DFT results

Q: What does vdW-DF-cx give for a neutral Zn-on-Au antisite defect (Zn_Au) (8-fold site) in Sr-Au-Zn compound SrAu4Zn6 (P-6m2) (supercell of 33 atoms)?
A: The mean density of states in a window of roughly ±0.4 eV centred on EF is 0.364 states/eV per atom.

Task: estimate the HSE result for a neutral B vacancy in UFe3B2 (P6/mmm) (36-atom cell).
Answer: mean density of states in a window of roughly ±0.4 eV centred on EF 0.390 states/eV per atom

Q: What does HSE06+D3(BJ) give for gold chloride (AuCl2) (Cmce)?
A: The mean density of states in a window of roughly ±0.4 eV centred on EF is 0.371 states/eV per atom.

Q: What does HSE give for aluminum antimonide (AlSb) (P63/mmc)?
A: The mean density of states in a window of roughly ±0.4 eV centred on EF is 0.296 states/eV per atom.